| Crystal | Space group | Case | Method | Remark | Result |
|---|---|---|---|---|---|
| hexagonal TaN | P-62m | S interstitial defect (Sᵢ), another low site, S takes a site of N and pushes that atom out, S next to 5 Ta and 3 N, host N displaced off the lattice sites, 0.20 Å from the nearest ideal N site | r2SCAN meta-GGA | not checked against measurements; the small cell strains the interstitial, raising its energy | relative energy E_rel with respect to the site most favoured by r2SCAN (S with 5 Ta and 6 N neighbours, host N pushed off its lattice site, no zero-point correction) 0.01 eV |
| trigonal V₂N | P-31m | C interstitial defect (Cᵢ), another low site, C takes a site of N and pushes that atom out, C next to 6 V, host N displaced off the lattice sites, 0.02 Å from the nearest ideal N site | r2SCAN+rVV10 on rescaled r2SCAN geometries | not checked against measurements; the lowest interstitial has a host atom off its site, which may take a high barrier to reach | relative energy E_rel with respect to the site most favoured by r2SCAN (C with 6 V and 1 N neighbours, host N pushed off its lattice site, no zero-point correction) 0.15 eV |
| orthorhombic NiSi | Pnma | P interstitial defect (Pᵢ), another low site, P takes a site of Ni and pushes that atom out, P next to 3 Ni and 4 Si, host Ni displaced off the lattice sites, 0.54 Å from the nearest ideal Ni site | RPBE on rescaled r2SCAN geometries | not checked against measurements; the lowest interstitial has a host atom off its site, which may take a high barrier to reach | ΔE vs. r2SCAN ground-state site (P coordinated by 5 Ni + 2 Si, one Si relocated to the Ni sublattice, off-site host Ni), excl. ZPE -0.02 eV |
| orthorhombic MoN | Pnma | B interstitial defect (Bᵢ), another low site, B next to 3 N, 1.65 Å from the nearest ideal N site | r2SCAN+rVV10 on rescaled r2SCAN geometries | not checked against measurements | energy above the r2SCAN most stable configuration, 1-fold N-coordinated B with host N shifted from its lattice positions, ZPE not included 0.07 eV |
| trigonal Ni₂Al₃ | P-3m1 | C interstitial defect (Cᵢ), another low site, C next to 5 Al, host Ni displaced off the lattice sites, 0.71 Å from the nearest ideal Ni site | r2SCAN meta-GGA | not checked against measurements | energy relative to the most stable r2SCAN site (C with 1 Ni and 4 Al neighbors) excluding zero-point energy 0.10 eV |
| W2C | P-31m | interstitial N, another low site, N next to 6 W and 1 C, host C displaced off the lattice sites, 2.02 Å from the nearest ideal W site | RPBE on rescaled r2SCAN geometries | not checked against measurements; the lowest interstitial has a host atom off its site, which may take a high barrier to reach | ΔE vs. r2SCAN ground-state site (N coordinated by 6 W, off-site host C), excl. ZPE 0.03 eV |
| hexagonal HfB₂ | P6/mmm | Cl interstitial defect (Clᵢ), another low site, Cl next to 1 B and 3 Hf, 1.28 Å from the nearest ideal B site | r2SCAN meta-GGA | not checked against measurements | ZPE-uncorrected site energy measured from the r2SCAN-preferred chlorine site (2-fold coordinated by boron) 0.22 eV |
| TiAl | P4/mmm | interstitial He, another low site, He next to 2 Ti and 2 Al, 1.57 Å from the nearest ideal Ti site | r2SCAN meta-GGA | not checked against measurements; run without spin, though r2SCAN would give the crystal moments | energy relative to the most stable r2SCAN site (He with 1 Ti and 4 Al neighbors) excluding zero-point energy 0.07 eV |